First-principles data

When an O atom (bonded to 1 In and 2 Ga; 2.72 Å from the defect) at an O vacancy holding one H (charge -1; as H on metal; the missing O was bonded to 2 In, 1 Ga and 1 Zn; nearest metals Zn at 1.9 Å, Ga at 2.0 Å, In at 2.6 Å, In at 2.8 Å and Ga at 3.2 Å) in low-density amorphous structure of InGaZnO<sub>4</sub> at 5.53 grams per cubic centimetre is calculated with LAK on r²SCAN geometries (remark: such values missed their lab check; a learned potential made the glass; metals trap two of the electrons, and in HSE06 such forms are almost never as stable as charge +1), the ¹⁷O C_Q is 4.99 MHz.
When an O atom (bonded to 3 Ga; 3.94 Å from the defect) at interstitial H (charge +1; as a hydroxyl; nearest metals Zn at 2.4 Å, Ga at 2.6 Å, Ga at 2.6 Å, Zn at 2.8 Å and Zn at 2.8 Å) in amorphous Ga-Zn-O with Ga:Zn = 5:1 is calculated with DFT-r2SCAN (remark: such values missed their lab check; a learned potential made the glass), the ¹⁷O C_Q is 6.19 MHz and the η<sub>Q</sub> is 0.39.
We ran HSE06 on r²SCAN geometries on an O atom (bonded to 3 In and 1 Zn; 3.31 Å from the defect) at an O vacancy (charge 0; the missing O was bonded to 3 In and 1 Ga; nearest metals In at 1.7 Å, Ga at 1.7 Å, In at 2.6 Å, In at 2.8 Å and In at 3.5 Å) in amorphous In-Ga-Zn oxide (In:Ga:Zn = 3:1:1) (remark: such values missed their lab check; a learned potential made the glass) and found that its ¹⁷O C_Q is 2.80 MHz.
When an O atom (bonded to 1 In and 3 Ga at 1.87 to 2.16 Å) in a-In–Ga–Zn–O with cation ratio In:Ga:Zn = 1:2:1 (sample 1, generated by quenching, no defect introduced) is calculated with DFT-r2SCAN (remark: such values missed their lab check; a learned potential made the glass), the ¹⁷O C_Q is 2.66 MHz and the η<sub>Q</sub> is 0.46.
We ran r²SCAN with semicore states on an O atom (bonded to 2 Ga and 1 Zn at 1.87 to 1.96 Å) in amorphous Ga-Zn-O with Ga:Zn = 1:1 (sample 2, generated by quenching, no defect introduced) (remark: such values missed their lab check; a learned potential made the glass) and found that its ¹⁷O C_Q is 4.82 MHz.
When an O atom (bonded to 3 Zn; 2.78 Å from the defect) at an O vacancy (charge 0; the missing O was bonded to 2 In and 2 Zn; nearest metals In at 1.6 Å, Zn at 1.8 Å, Zn at 2.1 Å, In at 2.3 Å and Ga at 3.7 Å) in a-In–Ga–Zn–O with cation ratio In:Ga:Zn = 5:1:6 is calculated with HSE06 on r²SCAN geometries (remark: such values missed their lab check; a learned potential made the glass; the sign means little, as η is near 1), the ¹⁷O C_Q is -3.05 MHz.
When an O atom (bonded to 1 In, 1 Ga and 2 Zn; 3.58 Å from the defect) at interstitial H (charge -1; as a hydroxyl; nearest metals Zn at 2.4 Å, Zn at 2.4 Å, Ga at 3.1 Å, In at 3.4 Å and Ga at 3.4 Å) in a-In–Ga–Zn–O with cation ratio In:Ga:Zn = 1:1:4 is calculated with LAK on r²SCAN geometries (remark: such values missed their lab check; a learned potential made the glass; metals trap two of the electrons, and in HSE06 such forms are almost never as stable as charge +1), the ¹⁷O C_Q is -2.56 MHz.
When an O atom (bonded to 3 Ga; 3.19 Å from the defect) at an O vacancy (charge +2; the missing O was bonded to 3 Ga; nearest metals Ga at 1.7 Å, Ga at 2.0 Å, Ga at 2.0 Å, Ga at 3.0 Å and Ga at 3.5 Å) in amorphous form of Ga<sub>2</sub>O<sub>3</sub> is calculated with DFT-r2SCAN (remark: such values missed their lab check; a learned potential made the glass; includes a lasting rearrangement of the glass), the ¹⁷O C_Q is 5.58 MHz and the η<sub>Q</sub> is 0.45.
When an O atom (bonded to 3 In; 2.22 Å from the defect) at an O vacancy (charge +2; the missing O was bonded to 4 In; nearest metals In at 2.2 Å, In at 2.4 Å, In at 2.4 Å, In at 2.4 Å and Zn at 3.6 Å) in a-In–Ga–Zn–O with cation ratio In:Ga:Zn = 5:1:3 is calculated with HSE06 on r²SCAN geometries (remark: such values missed their lab check; a learned potential made the glass), the ¹⁷O C_Q is 5.99 MHz.
We ran LAK on r²SCAN geometries on an O atom (bonded to 1 Ga and 3 Zn; 3.10 Å from the defect) at an O vacancy holding one H (charge +1; as H on metal; the missing O was bonded to 1 In, 1 Ga and 2 Zn; nearest metals Ga at 1.7 Å, In at 2.2 Å, Zn at 2.9 Å, Zn at 3.0 Å and Zn at 3.0 Å) in amorphous In-Ga-Zn oxide (In:Ga:Zn = 3:1:2) (remark: such values missed their lab check; a learned potential made the glass; includes a lasting rearrangement of the glass) and found that its ¹⁷O C_Q is -3.10 MHz.
When an O atom (bonded to 2 In and 1 Zn; to 2 In and 2 Zn without the defect; 1.66 Å from the defect) at interstitial H (charge +1; as a hydroxyl; nearest metals Zn at 2.3 Å, Ga at 2.4 Å, Zn at 2.9 Å, Zn at 3.0 Å and In at 3.0 Å) in a-In–Ga–Zn–O with cation ratio In:Ga:Zn = 2:1:1 is calculated with LAK on r²SCAN geometries (remark: such values missed their lab check; a learned potential made the glass; the structure isn't a minimum in HSE06), the ¹⁷O C_Q is -2.88 MHz.
We ran HSE06 on r²SCAN geometries on an O atom (bonded to 3 In; 3.10 Å from the defect) at interstitial H (charge +1; as a hydroxyl; nearest metals Ga at 2.3 Å, Ga at 2.4 Å, Ga at 2.6 Å, Zn at 2.7 Å and In at 2.7 Å) in a-In–Ga–Zn–O with cation ratio In:Ga:Zn = 2:2:1 (remark: such values missed their lab check; a learned potential made the glass) and found that its ¹⁷O C_Q is 5.31 MHz.
When an O atom (bonded to 1 In and 3 Zn; 2.60 Å from the defect) at an O vacancy holding two H (charge +2; as one H on metal and a hydroxyl; the missing O was bonded to 3 In; nearest metals In at 2.1 Å, In at 2.2 Å, In at 2.9 Å, Zn at 3.5 Å and In at 3.6 Å) in amorphous In-Zn-O with In:Zn = 1:5 is calculated with HSE06 on r²SCAN geometries (remark: such values missed their lab check; a learned potential made the glass; the sign means little, as η is near 1), the ¹⁷O C_Q is 2.26 MHz.
We ran LAK on r²SCAN geometries on an O atom (bonded to 3 In; 1.64 Å from the defect) at interstitial H (charge +1; as a hydroxyl; nearest metals In at 2.6 Å, Zn at 2.7 Å, In at 2.7 Å, In at 2.7 Å and In at 2.8 Å) in a-In–Ga–Zn–O with cation ratio In:Ga:Zn = 2:1:2 (remark: such values missed their lab check; a learned potential made the glass; the sign means little, as η is near 1) and found that its ¹⁷O C_Q is 4.05 MHz.
When an O atom (bonded to 3 In; 4.00 Å from the defect) at an O vacancy (charge 0; the missing O was bonded to 2 In and 1 Ga; nearest metals Ga at 1.8 Å, In at 2.1 Å, In at 2.6 Å, In at 3.1 Å and In at 3.2 Å) in amorphous In-Ga-Zn oxide (In:Ga:Zn = 10:1:1) is calculated with HSE06 on r²SCAN geometries (remark: such values missed their lab check; a learned potential made the glass; it may ionize in a larger cell; the sign means little, as η is near 1), the ¹⁷O C_Q is 3.06 MHz.
We ran HSE06 on r²SCAN geometries on an O atom (bonded to 2 In and 1 Ga; to 2 In, 1 Ga and 1 Zn without the defect; 3.10 Å from the defect) at an O vacancy holding two H (charge +2; as one H on metal and a hydroxyl; the missing O was bonded to 1 In and 3 Zn; nearest metals Zn at 2.0 Å, Zn at 2.0 Å, In at 2.1 Å, Zn at 2.4 Å and Zn at 3.6 Å) in a-In–Ga–Zn–O with cation ratio In:Ga:Zn = 1:1:2 (remark: such values missed their lab check; a learned potential made the glass) and found that its ¹⁷O C_Q is 5.49 MHz.